With r²SCAN+rVV10 on rescaled r²SCAN geometries, we obtain for Br at a vacancy trap site in Ru (ruthenium) [P63/mmc, No. 194] (remark: not checked against measurements; the small cell strains the interstitial, raising its energy) a log10 of the vacancies per host atom needed to trap half of the Br (100 °C) of -117.0, a log10 of the vacancies per host atom needed to trap half of the Br (400 °C) of -65.6 and a log10 of the vacancies per host atom needed to trap half of the Br (800 °C) of -41.7.
Calculations on the bound Br–vacancy pair, with the vacancy on the Ni site, in NiAl (nickel monoaluminide) [Pm-3m, No. 221] with RPBE on rescaled r²SCAN geometries (remark: not checked against measurements; the small cell strains the interstitial, raising its energy) yield a log10 of the vacancies per host atom needed to trap half of the Br (100 °C) of -48.1, a log10 of the vacancies per host atom needed to trap half of the Br (400 °C) of -26.6 and a log10 of the vacancies per host atom needed to trap half of the Br (800 °C) of -16.7.
With r²SCAN+rVV10 on rescaled r²SCAN geometries, we obtain for Br trapped at a vacancy in Rh [Fm-3m] (remark: not checked against measurements; the small cell strains the interstitial, raising its energy) a log10 of the vacancies per host atom needed to trap half of the Br (100 °C) of -87.0, a log10 of the vacancies per host atom needed to trap half of the Br (400 °C) of -49.0 and a log10 of the vacancies per host atom needed to trap half of the Br (800 °C) of -31.4.
Calculations on Br at a vacancy trap site in Mo (molybdenum) [Im-3m, No. 229] with r²SCAN+rVV10 on rescaled r²SCAN geometries (remark: not checked against measurements; the small cell strains the interstitial, raising its energy) yield a log10 of the vacancies per host atom needed to trap half of the Br (100 °C) of -115.0, a log10 of the vacancies per host atom needed to trap half of the Br (400 °C) of -63.8 and a log10 of the vacancies per host atom needed to trap half of the Br (800 °C) of -40.1.
Calculations on the bound Br–vacancy pair, with the vacancy on the Ti site, in TiSi2 (titanium disilicide) [Fddd, No. 70] with PBEsol on rescaled r²SCAN geometries (remark: not checked against measurements) yield a log10 of the vacancies per host atom needed to trap half of the Br (100 °C) of -40.4, a log10 of the vacancies per host atom needed to trap half of the Br (400 °C) of -22.7 and a log10 of the vacancies per host atom needed to trap half of the Br (800 °C) of -14.6.